[rev-vdW-DF2] hydroxyl-terminated MgO(111) (bridging OH, 13.1 nm⁻²), band of the antisymmetric N-C stretch of CH3 bonded to N (3 modes per cell) at the reacting site after the step O-H* + Hf(NMe2)4 → O-Hf(NMe2)3* + HNMe2, cell covering 0.9 square nanometres (remark: not checked against measurements; the product may have lower forms): I_IR per cell (E ⊥ surface) = 7.0 km/mol
[PBEsol] bare Mo(110), band of the antisymmetric deformation of CH3 bonded to Mo and Si (mixed with the umbrella of CH3 bonded to Mo and Si; the lower in wavenumber of 2 such; one mode per cell) at the reacting site before the step Cl* + SiMe3* → SiMe3Cl (earlier: SiMe3Cl dissociates at its bond to Cl), 1.1 nm² cell (remark: not checked against measurements): I_IR per cell (E ⊥ surface) = 0.0 km/mol
[r²SCAN+rVV10] α-cristobalite SiO2(101) with 4.9 single silanols per nm², band of the Si-O stretch of OH bonded to Si (mixed with the motion of the slab's own bonds; bend of OH bonded to Si; the higher in wavenumber of 2 such; 3 modes per cell) at the reacting site after the step La-O-H* + HfCl4 → La-O-HfCl3* + HCl (earlier: LaCp3 binds at O-H and loses Cp as CpH, then H2O replaces the grafted group's Cp with OH, releasing CpH (twice)), 1.6 nm² cell (remark: not checked against measurements; the product may have lower forms): I_IR per cell (E ⊥ surface) = 100 km/mol
[rev-vdW-DF2] clean (0001) surface of ruthenium, band of the W-F stretch of F bonded to Ru and W (2 modes per cell) at the reacting site after the step WF4* → WF3* + F* (earlier: WF6 dissociates at its bond to F, then the fragment gives F to the face), cell covering 1.0 square nanometres (remark: not checked against measurements; the product may have lower forms): I_IR per cell (E ⊥ surface) = 1.7 km/mol
[PBEsol] amorphous InGaZnO4 with 6.9 OH per nm², band of the antisymmetric C-H stretch of CH3 bonded to C (6 modes per cell) at the reacting site after the step O-H* + Si(OEt)4 → O-Si(OEt)3* + EtOH, 1.2 nm² cell (remark: not checked against measurements; one small patch, and a learned potential made the glass; the product may have lower forms; rough, from few k-points): total in-plane IR intensity per cell (both components added) = 71 km/mol
[r²SCAN+rVV10] Ir(111) covered by a quarter monolayer of fcc-hollow O in a (2×2) structure, band of the antisymmetric deformation of CH3 bonded to C (mixed with the bend of CH bonded to two C and Ru; 2 modes per cell) at the reacting site after the step Ru(EtCp)2 → C14H17Ru* + H* (Ru(EtCp)2 dissociates at a C-H bond of an ethyl's CH3), cell covering 1.0 square nanometres (remark: not checked against measurements; the product may have lower forms): I_IR per cell (E ⊥ surface) = 0.1 km/mol
[PBEsol] clean Si(111)-2×2 with adatoms, band of the symmetric P-H stretch of PH2 bonded to Si (one mode per cell) at the reacting site after the step PH3(g) → PH2* + H* (at an adatom and the nearest rest atom (bare Si and bare Si)), 1.5 nm² cell (remark: not checked against measurements; the product may have lower forms): I_IR per cell (E ⊥ surface) = 3.6 km/mol
[rev-vdW-DF2] bare Ge(001)-2×1, band of the scissor of BH2 bonded to two Ge (one mode per cell) at the reacting site after the step BH3(g) → BH2* + H* (at the two atoms of one dimer (bare Ge and bare Ge)), cell covering 2.6 square nanometres (remark: not checked against measurements; other bonds also changed, which the equation doesn't show; the product may have lower forms): I_IR per cell (E ⊥ surface) = 8.4 km/mol
[PBEsol] bare SnO2(110) in the rutile structure, band of the antisymmetric Sn-O stretch of O bonded to Mo and three Sn (the higher in wavenumber of 2 such; one mode per cell) at the reacting site after the step MoO2Cl2 → MoO2Cl* + Cl*, cell covering 1.3 square nanometres (remark: not checked against measurements; the product may have lower forms; less sure, as it couples to atoms that were held): I_IR per cell (E ⊥ surface) = 0.4 km/mol
[r²SCAN+rVV10] clean (001) surface of Si0.5Ge0.5, 2×1-reconstructed, band of the wag of SiH2 bonded to C and Si (mixed with the Si-C stretch of CH3 bonded to Si; rock of CH3 bonded to Si; one mode per cell) at the reacting site after the step SiH3CH3(g) → SiH2CH3* + H* (at the two atoms of one dimer (bare Si and bare Si)), cell covering 2.5 square nanometres (remark: not checked against measurements; the product may have lower forms): I_IR per cell (E ⊥ surface) = 6.6 km/mol
[rev-vdW-DF2] hydroxylated m-HfO2(-111) (2.3 terminal OH and 2.3 μ-OH per nm²), band of the symmetric C-H stretch of CH3 bonded to S (one mode per cell) at the reacting site after the step OH* + MeSO3H → O3SMe* + H2O, cell covering 1.3 square nanometres (remark: not checked against measurements; the product may have lower forms): I_IR per cell (E ⊥ surface) = 0.1 km/mol
[r²SCAN+rVV10] β-Si3N4(0001) with NH2 and NH coverages of 6.0 and 6.0 nm⁻², band of the rock of NH2 bonded to Si (mixed with the antisymmetric Si-N stretch of NH bonded to two Si; 4 modes per cell) at the reacting site before the step N-H* + HfCl4 → N-HfCl3* + HCl, cell covering 1.5 square nanometres (remark: not checked against measurements; less sure, as it couples to atoms that were held): I_IR per cell (E ⊥ surface) = 14 km/mol